Simulation summary

transition-state theory on HSE06-D3(BJ)//r²SCAN+rVV10 with a CCSD(T) cluster correction predicts that the etch step (*N)2(*NH)Si(OH) + HF(g) → (*N)2(*NH)SiF + H2O(g) (HF replacing OH) on NH2/NH-terminated β-Si3N4(0001) (6.0 NH2/nm², 6.0 NH/nm²) (cell area 1.50 nm²) (remark: r2SCAN+rVV10 missed its lab check on barriers) has a log10(r/s⁻¹) for barrier crossing per vacant site from the gas at 1 Torr and 250 °C of -9.3, a log10(r/s⁻¹) for barrier crossing per vacant site from the gas at 1 Torr and 600 °C of -4.6, a log10 of the rate constant in s⁻¹ for reaction from the adsorbed state at 25 °C of -18.1, a log10 of the rate constant in s⁻¹ for reaction from the adsorbed state at 250 °C of -5.2 and a log10 of the rate constant in s⁻¹ for reaction from the adsorbed state at 600 °C of 1.7. transition-state theory on HSE06-D3(BJ)//r²SCAN+rVV10 gives the reaction Si-H* + SiH2Cl2 → Si-SiH2Cl* + HCl (ligand exchange on a hydrogen-ended surface) on Si0.5Ge0.5(100)-(2×1):H surface (one H per dimer atom) (1.22 nm² supercell) (remark: not checked against measurements; one random arrangement of the alloy) a log10(rate/s⁻¹) per free site from the gas at 1 Torr, 100 °C of -17.3, a log10(rate/s⁻¹) per free site from the gas at 1 Torr, 200 °C of -13.2, a log10(rate/s⁻¹) per free site from the gas at 1 Torr, 300 °C of -10.5, a log10(rate/s⁻¹) per free site from the gas at 1 Torr, 400 °C of -8.6, a log10 of the rate constant in s⁻¹ from the adsorbed state at 100 °C of -11.3 and a log10 of the rate constant in s⁻¹ from the adsorbed state at 200 °C of -6.2.